formula; system; method; remark; stable charge state at the VBM of amorphous Al2O3 [e]
oxygen vacancy near the a-Al2O3/a-SiO2 interface; 0.5 Å deep in a-Al2O3, measured from interface 2; DFT-HSE06; "one site in one model; shallow levels aren't counted; includes a wider rearrangement of the stack; a lower structure may be missing"; 2